Calculated properties

Ca₂GaO₆Sb [P2₁/c] by r²SCAN → electron mass (along b) 0.41 m_e, electron mass (normal to the ab plane) 0.48 m_e, electron mass (along a) 0.52 m_e
SrCu₂Zn₉ intermetallic [I4₁/amd] by r²SCAN → interband ε2 (3 eV) 12, interband ε2 (5 eV) 4.1
PaSc₂Os₃ intermetallic [P3̄m1] by r²SCAN → resistivity times mean free path along worst axis 16.7 ×10⁻¹⁶ Ω m²
C₁₄H₁₄F₆N₂O₆S₂ [P1̄] by r2SCAN+rVV10 → mean Bader charge (C) 0.41 e, mean Bader charge (H) 0.17 e, mean Bader charge (O) -1.40 e, mean Bader charge (N) -1.36 e, mean Bader charge (S) 3.52 e, mean Bader charge (F) -0.68 e
Tc₂Al intermetallic [I4/mmm] by r²SCAN → colour CIELAB (L*) 79, colour CIELAB (a*) 4, colour CIELAB (b*) -8, colour CIELAB (C*) 9
LaAc₂ThP₄ (lanthanum actinium thorium phosphide) [P2/m] by r2SCAN+rVV10 → quadrupole coupling size (Th) 306 MHz, highest NQR line (Th) 89.1 MHz
Hf2CuAs3 [P-4m2] by r²SCAN → wavelength (dip in reflectance) 410 nm, reflectance (dip in reflectance) 36 %
BaSr₂MgSe₄ (barium strontium magnesium selenide) [Cmcm] by r2SCAN+rVV10 → energy above hull 49 meV/atom, cohesive energy 4.46 eV/atom, density 4.45 g/cm³